Computed values

Cu2GeO3 (Cm) was studied in SOGGA11, where its density of states within about 0.4 eV of the Fermi energy equals 0.407 states/eV per atom.